## Si(110) with H termination away from the reaction site, reaction SiH2Cl2(g) → SiHCl2* + H* (dissociative adsorption) at two top atoms that face each other across a trough (bare Si and bare Si), periodic surface cell, 1.25 nm²
transition-state theory on rev-vdW-DF2//r2SCAN+rVV10 results
remark: r2SCAN+rVV10 missed its lab check on barriers; a barrierless path may exist
log10 of the rate of crossing the barrier in s⁻¹ (from the gas at 1 Torr, per free site, 400 °C): 3.8
log10 of the rate of crossing the barrier in s⁻¹ (from the gas at 1 Torr, per free site, 600 °C): 3.4
log10 of the rate of crossing the barrier in s⁻¹ (from the gas at 1 Torr, per free site, 800 °C): 3.2
log10 of the rate of crossing the barrier in s⁻¹ (from the gas at 1 Torr, per free site, 1000 °C): 3.1

## a-Si3N4 surface model with 4.3 NH2 sites and 4.3 NH sites per nm², etch step (*N)3SiF + HCl(g) → (*N)2SiClF + *NH (HCl breaking the Si-N back bond), Si site with initial bond lengths Si-F 1.60 Å and Si-N 1.73, 1.76, 1.78 Å, breaking the 1.73 Å bond, 1.16 nm² cell
transition-state theory on RPBE//r2SCAN+rVV10 results
remark: r2SCAN+rVV10 missed its lab check on barriers; a higher saddle may lie on the way; a lower path may exist; its edge-sharing tetrahedra may be unusually reactive; one patch of a glass that a learned potential made; one site of one small amorphous model; the surface is metastable, as it has a lower form
log10 of the rate of crossing the barrier in s⁻¹ (from the gas at 1 Torr, per free site, 250 °C): -8.6
log10 of the rate of crossing the barrier in s⁻¹ (from the gas at 1 Torr, per free site, 600 °C): -4.3

## H-terminated Ge(110) (one H per surface Ge atom), etch step (*Ge)(*GeH)2GeH + H2(g) → (*GeH)2GeH2 + *GeH (H2 breaking the Ge-Ge back bond), supercell cross-section 1.36 nm²
transition-state theory on rev-vdW-DF2//r2SCAN+rVV10 results
remark: r2SCAN+rVV10 missed its lab check on barriers
log10 of the rate of crossing the barrier in s⁻¹ (from the gas at 1 Torr, per free site, 25 °C): -33.9
log10 of the rate of crossing the barrier in s⁻¹ (from the gas at 1 Torr, per free site, 250 °C): -17.2
log10 of the rate of crossing the barrier in s⁻¹ (from the gas at 1 Torr, per free site, 600 °C): -8.3

## amorphous SiO2 with 1.4 free OH per nm², ligand transfer O* + PF5 → O-PF4* + F*, which hands F to a top Si atom (originally bonded to 4 O), 1.45 nm² cell
transition-state theory on r2SCAN+rVV10 results
remark: not checked against measurements; one patch of a glass that a learned potential made; the site is in a strained three-membered ring; the surface is metastable, as it has a lower form
log10 of the rate of crossing the barrier in s⁻¹ (from the gas at 1 Torr, per free site, 150 °C): 2.1
log10 of the rate of crossing the barrier in s⁻¹ (from the gas at 1 Torr, per free site, 250 °C): 1.7
log10 of the rate of crossing the barrier in s⁻¹ (from the gas at 1 Torr, per free site, 350 °C): 1.5
log10 of the rate constant of crossing the barrier in s⁻¹ (from the adsorbed state, 150 °C): 7.4
log10 of the rate constant of crossing the barrier in s⁻¹ (from the adsorbed state, 250 °C): 8.3
log10 of the rate constant of crossing the barrier in s⁻¹ (from the adsorbed state, 350 °C): 8.9

## Si0.5Ge0.5(100)-2×1 with one Cl saturating the dangling bond of each dimer atom, etch step H(g) → H (on the site's neighbour Si), with the surface's Ge-Si parted (the first reaction of H• near the Ge-Si back bond of (*Si)2(*SiCl)GeCl), near the site: one Si that starts bonded to Si at 2.34, Ge at 2.39, Ge at 2.40 and Ge at 2.40 Å, 1.22 nm² cell
transition-state theory on RPBE//r2SCAN+rVV10 results
remark: r2SCAN+rVV10 missed its lab check on barriers; another bond may react more easily; one random arrangement of the alloy; semilocal DFT tends to lower or remove radicals' barriers; the saddle may be that of another motion
log10 of the rate of crossing the barrier in s⁻¹ (from the gas at 1 Torr, per free site, 25 °C): 2.3
log10 of the rate of crossing the barrier in s⁻¹ (from the gas at 1 Torr, per free site, 250 °C): 3.6
log10 of the rate of crossing the barrier in s⁻¹ (from the gas at 1 Torr, per free site, 600 °C): 4.3